Computed values

Ru2CoPt4Ag (P4/mmm, No. 123) by r²SCAN -> total magnetic moment per atom 0.85 μB per atom
LiCd2AlTe4 (I-42m) by GGA-PBEsol -> mean atomic volume 31.8 A^3/atom
fluorite-type nickel disilicide, ε_biax = -1.5% in the (001) plane by GGA-PBEsol (remark: without LO-TO splitting) -> ω_max(Γ) 348 cm^-1
Fe2CoAlC (P4/mmm, No. 123), P = 3 GPa by rev-vdW-DF2+SOC -> density of states N(E) averaged over approximately E_F ± 0.2 eV 0.969 states/eV per atom, maximum spin magnetic moment on a single atom 0.525 μB, maximum absolute local orbital moment 0.007 μB
SnGe11 (C222, No. 21), ε_biax = -0.5% in the (010) plane by GFN1-xTB (tight binding) -> mean atomic volume 24.8 A^3/atom
Ag2CeN2 (P-3m1, No. 164), ε_biax = +2.4% in the (0001) plane by r2SCAN-L -> density of states N(E) averaged over approximately E_F ± 0.2 eV 0.086 states/eV per atom, energy difference ΔE with respect to the unstrained lattice 8.802 meV per atom, average in-plane stress (tensile positive) 4.111 GPa
SrLaAgSe3 (C2/m, No. 12), +1.5% (010) biaxial strain, out-of-plane dimension fixed by GGA-PBEsol -> calculated energy gap 0.85 eV
KInO2 (R-3m, No. 166) by MACE-MPA-0 (machine-learned potential) -> formation energy from the elements -1.44 eV/atom
Y4H11F (Cm, No. 8) by r2SCAN+D3(BJ) -> conduction-band effective mass 0.60 m₀
CrRh3 (Pm-3m), +1.2% uniaxial strain along [111] by MN15-L (remark: doubtful) -> density of states N(E) averaged over approximately E_F ± 0.2 eV 1.056 states/eV per atom, mean Fermi velocity ⟨v_F⟩ 4.633 10⁵ m/s, spin polarisation in the vicinity of the Fermi level 23.58 %, maximum spin magnetic moment on a single atom 3.511 μB
In3AsSb2 (P-3m1, No. 164), ordered P3m1 structure with 17% unlike-atom pairs by PBEsol+D3(BJ) (remark: doubtful: it includes the strain energy of another functional's geometry) -> energy relative to the P-3m1 ordering with 33% unlike pairs 0.694 meV per atom
C10H6Tl2F4N4 (C2/m, No. 12), P = 4 GPa by HSE06+D3(BJ) -> lowest optical phonon frequency at Γ (imaginary shown as negative) 22.12 cm^-1
ScPd6In2 (P-62m, No. 189) by GGA-PBEsol -> formation energy from the elements -0.57 eV/atom
ordered AlZrSe1.5S1.5 (Pm, No. 6) by BEEF-vdW -> formation energy from the elements -1.06 eV/atom
LaNiO2 (P4/mmm), +1.6% uniaxial strain along [001] by GGA-PBEsol -> total magnetic moment per atom 0.04 μB per atom
Sr4Pd2Au (R-3m) by PET-OMAD-S (machine-learned potential) -> bulk modulus B_0 35 GPa
ordered Sc0.4Ga0.2Al0.4N (I-4m2, No. 119) by r²SCAN -> mean atomic volume 12.2 A^3/atom
Pb7Si4C3 (R3m, No. 160) by GGA-PBEsol -> density of states N(E) averaged over approximately E_F ± 0.4 eV 0.321 states/eV per atom
NaLiZnO2 (P3m1, No. 156), [0001] axis strained uniaxially by -1.2% by HSE -> unit-cell edge length a 3.292 Å, cell length c 5.751 Å, ρ_calc 3.916 g/cm3, mean nearest-neighbour (NN) spacing 2.046 Å, shortest O–neighbor distance in the first coordination shell 1.921 Å, longest center-to-vertex distance in the O coordination polyhedron 2.014 Å
ScHfAl4 (F-43m) by GGA-PBEsol -> mean atomic volume 17.3 A^3/atom
Hf5Bi4 (I4/m, No. 87) by HSE -> mean atomic volume 26.1 A^3/atom
Pb3Hg5S8 (P3m1, No. 156) by HSE -> calculated lowest direct band-gap energy E_dir 0.912 eV
BaAg2ZrTeS2Se (P1, No. 1) by r²SCAN (remark: doubtful: it includes the strain energy of another functional's geometry) -> formation energy from the elements -1.16 eV/atom
Sc2InB2N5 (R3m, No. 160), P = 1.5 GPa by GGA-PBEsol -> density of states N(E) averaged over approximately E_F ± 0.2 eV 0.403 states/eV per atom